tetragonal barium indium tantalate (P4/mmm) by DFT-PBEsol => calculated bandgap 0.62 eV
Au4BN2Cl (P4/mmm) by PET-OMat-S (machine-learned potential) (remark: without LO-TO splitting) => maximum zone-center phonon frequency (no LO-TO splitting) 1412 cm-1
tetragonal Cd₂SO (P4/mmm) by vdW-DF-C09 => calculated bandgap 0.00 eV
monoclinic GeSiO₄ (P2), -1.5% [001] uniaxial strain, lateral dimensions fixed by DFT-r2SCAN => strain energy 0.675 meV atom⁻¹, uniaxial stress (tension positive) -1.111 GPa
In4NP3 (R3m), -1% uniaxial strain along [1-100] by DFT-PBE => lattice parameter along the a axis 4.036 Å, c-axis length 39.98 Å, density ρ 4.966 g/cc, ⟨dNN⟩ 2.424 Å, d_min(P–first shell) 2.522 Å, d_max from P to its first coordination shell 2.580 Å
rock-salt SnSe (Fm-3m) by MACE-MPA-0 (machine-learned potential) (remark: doubtful: it includes the strain energy of another functional's geometry) => heat of formation -0.44 eV per atom; vs observed: SnSe (Pnma): formation enthalpy = -88.7 kJ/mol (298.15 K)
SnGeSe4 (P2/m), +2% uniaxial strain along [001], other dimensions held by PBE+D3(BJ) => strain energy 3.053 meV atom⁻¹, uniaxial stress (tension positive) 2.109 GPa
rhombohedral Pt₃ISn₂N (R3m) by DFT (LDA) (remark: doubtful) => density of states within about 0.2 eV of the Fermi energy 0.236 states/eV per atom
Ga2AsSb (P-4m2) by optB88-vdW => cell volume per atom 23.0 Å3/atom
orthorhombic W₂MoReTe₈ (Pmm2) by PET-OMat-S (machine-learned potential) (remark: doubtful: it includes the strain energy of another functional's geometry) => heat of formation -0.07 eV per atom
monoclinic HfMoO₅ (Pm), (001) in-plane biaxial strain of +0.75% by DFT-PBEsol => d_max from O to its first coordination shell 2.157 Å, perpendicular strain ε⊥ along the (001) normal -0.328 %
Mo2Se2TeS, sheet by HSEsol (remark: doubtful) => workfunction 5.25 eV